DFT results

When Ba_Ge in zinc blende Ge0.5Si0.5 in #216 is calculated with r2SCAN, the shortest Ba–Si bond length, q = 0 is 2.85 angstrom, the Ba off-site displacement, q = 0 is 1.28 angstrom, the shortest Ba–Si bond length, q = -1 is 3.05 angstrom, the Ba off-site displacement, q = -1 is 1.25 angstrom, the shortest Ba–Si bond length, q = -2 is 3.06 angstrom and the Ba off-site displacement, q = -2 is 1.24 angstrom.